HSE06 predicts that vacant Ga site near the interface of pseudomorphic In0.5Ga0.5As on InP(001) (8.1 Å inside the In0.5Ga0.5As layer from interface no. 1, 4-fold As coordination) (remark: one site in one model; one charge is only metastable; this method missed its lab check) has a vertical level above valence band of In0.5Ga0.5As (charge -2 to -3) of 0.68 eV, a relaxation energy after the vertical transition (charge -2 to -3) of 0.14 eV, a vertical level above valence band of In0.5Ga0.5As (charge -3 to -2) of 0.42 eV, a relaxation energy after the vertical transition (charge -3 to -2) of 0.12 eV and a mass-weighted displacement ΔQ between the charge states (-2/-3) of 2.7 amu^½ Å.